First-principles data

According to LDA, 6-layer MoS$_2$ in the AbA CaC AbA BcB AbA BcB stacking sequence (sites lettered from the bottom, anions in capitals) (remark: not checked against measurements; the LDA lacks long-range dispersion) has an interlayer binding energy E$_b$ per interface of 12.55 meV/Å².